Calculated properties

crystal  case  functional  remark  shortest N_ads–Ti_surf bond distance [Å]
HNMe2 adsorbed on bare C54-TiSi2(001)  coverage 0.64 per nm², intact  rev-vdW-DF2  the thin slab distorts; the surface is metastable, as it has a lower form  2.30